First-principles data

Formula	System	Functional	Remark	IE_v [eV]	Adiabatic ionization energy [eV]	Adiabatic electron affinity for forming the anion as weakly bound fragments [eV]	Vertical detachment energy of the anion (weakly bound fragments) [eV]
gaseous SnH2(PMe3)	name: dihydrido(trimethylphosphine)tin	PBE0-D3(BJ)//ωB97X-D3(BJ)	not checked against measurements	7.29	6.70	0.24	1.47